Calculated properties

crystal  case  theory  remark  free-hole optical mass m_opt [m₀]  plasma energy Ep without background dielectric screening [eV]
Ge (Fd-3m) with Zn on 3.12% of the Ge sites (1.4×10²¹ cm⁻³)  periodic array of neutral dopants, at the undoped r2SCAN lattice, no spin-orbit coupling, conduction band edge taken at L  TASK on r2SCAN geometries  the same calculation in HSE06 missed its lab check; the mass is rough, as the band is strongly mixed  0.340  3.33
InAlP2:Zn (P-4m2, 12.5% of In sites, [Zn] = 1.4×10²¹ cm⁻³)  ordered alloy, periodic array of neutral dopants, at the undoped r2SCAN lattice, no spin-orbit coupling  LAK on r2SCAN geometries  the same calculation in HSE06 missed its lab check  0.735  1.60
Si3Ge:Tl (P-4m2, 4.17% of Si sites, [Tl] = 1.5×10²¹ cm⁻³)  ordered alloy, periodic array of neutral dopants, site beside 2 Si and 2 Ge, at the undoped r2SCAN lattice, site symmetry mm2, no spin-orbit coupling  TASK on r2SCAN geometries  the same calculation in HSE06 missed its lab check; another form is close in energy, and other methods may prefer it; the band is ill-defined at some k-points; the mass is rough, as the band is strongly mixed  0.353  2.43
P-4m2 Si3Ge with 7.5×10²⁰ Be atoms/cm³ occupying 2.08% of the Si positions  ordered alloy, periodic array of neutral dopants, site beside 2 Si and 2 Ge, at the undoped r2SCAN lattice, site symmetry mm2, no spin-orbit coupling  LAK on r2SCAN geometries  the same calculation in HSE06 missed its lab check; another form is close in energy, and other methods may prefer it  0.414  2.24